Calculated properties

compound; space group; functional; result
cubic InNaCs2I6; Fm-3m, cubic; r2SCAN+rVV10 shifted to the HSE06 gap; "refractive index n (λ → ∞) 2.00; high-frequency dielectric constant ε∞ 3.99; n at 589 nm 2.21; optical absorption edge at 1 μm⁻¹ (direct transitions only) 2.04 eV; calculated energy difference ΔE (absorption onset minus band gap) 0.45 eV; optical absorption edge at 10 μm⁻¹ (direct transitions only) 4.79 eV"
monoclinic SnSc4AsSe2; P2/m, monoclinic; r2SCAN; "plasma energy 3.58 eV; √⟨v_F²⟩ 6.03 ×10⁵ m/s; bulk resistivity × electron mean free path 23.3 ×10⁻¹⁶ Ω m²; minimum plasma frequency 3.51 eV; highest plasma frequency ωp in any direction 3.62 eV; ρλ along the most favorable axis 22.5 ×10⁻¹⁶ Ω m²"
orthorhombic Zn9Ru2La3; Immm, orthorhombic; r2SCAN; "3d orbital population per Zn atom (occupied states) 10; centroid of the occupied Zn 3d PDOS (EF = 0) -7.41 eV"
FePd6Cu5; Cmmm; r2SCAN; "3d orbital population per Fe atom (occupied states) 6.3; centroid of the occupied Fe 3d PDOS (EF = 0) -4.20 eV; 4d orbital population per Pd atom (occupied states) 9.5; centroid of the occupied Pd 4d PDOS (EF = 0) -2.90 eV; 3d orbital population per Cu atom (occupied states) 9.8; centroid of the occupied Cu 3d PDOS (EF = 0) -2.16 eV"
rhombohedral Be2EuK2F8; R-3m, rhombohedral; r2SCAN; calculated lowest direct bandgap 1.41 eV
orthorhombic FeNb3N; Cmcm, orthorhombic; r2SCAN; "avg. Bader vol. (Nb) 14.6 Å³; avg. Bader vol. (Fe) 16.2 Å³; avg. Bader vol. (N) 10.2 Å³"
hexagonal GdCeH2Br4; P-6m2, hexagonal; r2SCAN+rVV10; "electron effective mass for density of states calculations 14 m0; effective density of states for electrons at T = 300 K 1.3e+21 cm⁻³; energy separation to the next conduction band of the same spin 0.09 eV; absolute energy difference between the majority- and minority-spin conduction band edges 0.81 eV; mh* 23 m0; hole density-of-states effective mass 10 m0"
rhombohedral Cr4PbSe8; R-3m, rhombohedral; r2SCAN+rVV10; average volume per atom 24.1 Å^3/atom
monoclinic RbTaP2O8; C2/m, monoclinic; r2SCAN; "ratio of bulk to shear moduli (K/G) 2.06; vl 3.69 km/s; transverse speed of sound 2.00 km/s; average sound velocity 2.24 km/s; θD 265 K; amorphous limit of the lattice thermal conductivity 0.68 W/m·K"
monoclinic Ru2TlO8; C2/m, monoclinic; r2SCAN; on-site magnetic moment m_Ru 0.20 μ_B
Pd6Te; R-3m; r2SCAN; "plasma energy 4.52 eV; √⟨v_F²⟩ 4.24 ×10⁵ m/s; bulk resistivity × electron mean free path 11.0 ×10⁻¹⁶ Ω m²; minimum plasma frequency 3.83 eV; highest plasma frequency ωp in any direction 4.83 eV; ρλ along the most favorable axis 9.94 ×10⁻¹⁶ Ω m²"
rhombohedral Zn8AgLa3; R3m, rhombohedral; r2SCAN; average volume per atom 19.8 Å^3/atom